Zr₂CN in #123 / DFT (LDA) / density of states within about 0.4 eV of the Fermi level 0.264 states/eV per atom
AgSe in #216 / RPBE / density of states within about 0.4 eV of the Fermi level 0.866 states/eV per atom
RuVTiC in #164, neutral titanium-site vacancy, periodic cell with 32 atoms / DFT (r2SCAN) / density of states within about 0.4 eV of the Fermi level 0.685 states/eV per atom
Ti₂CN in #166, neutral nitrogen-site vacancy, periodic cell with 32 atoms / rev-vdW-DF2 / density of states within about 0.4 eV of the Fermi level 0.345 states/eV per atom
Y₃Cs₃N₂ in #189, carbon substituting for nitrogen, substitution level 1/6 / DFT (PBEsol) / density of states within about 0.4 eV of the Fermi level 0.950 states/eV per atom
VBiSe₄ in #187, lead substituting for bismuth, substitution level 1/4 / DFT (LDA) / density of states within about 0.4 eV of the Fermi level 0.643 states/eV per atom / spin polarisation near the Fermi level -10.97 % / net spin moment of the cell 3.501 μB / largest spin moment on one atom 1.129 μB
NaCl-type SmO, lanthanum substituting for samarium, doped with 25% lanthanum / DFT (PBEsol) (remark: doubtful) / density of states within about 0.4 eV of the Fermi level 2.001 states/eV per atom / spin polarisation near the Fermi level 88.26 %
Ti4CrMoN6 in C2/m / DFT (PBEsol) / density of states within about 0.4 eV of the Fermi level 0.457 states/eV per atom / spin polarisation near the Fermi level 4.73 % / largest spin moment on one atom 1.759 μB
1T-TiS₂ / DFT (LDA) (remark: doubtful) / density of states within about 0.4 eV of the Fermi level 0.221 states/eV per atom
Al₄NiCoRu₂ in #166, neutral cobalt on the ruthenium site, periodic cell with 32 atoms / DFT (PBEsol) (remark: doubtful: the average over energy may be far from the value at the Fermi level itself, and can even change the other way) / density of states within about 0.4 eV of the Fermi level 0.308 states/eV per atom
Ni₂B in #140, zinc substituting for nickel, substitution level 1/16 / DFT (LDA) / density of states within about 0.4 eV of the Fermi level 0.543 states/eV per atom
MoTaS₂Se₂ in #156, tellurium substituting for selenium (next to 3 Mo), substitution level 1/8 / PBE+D3(BJ) / density of states within about 0.4 eV of the Fermi level 0.357 states/eV per atom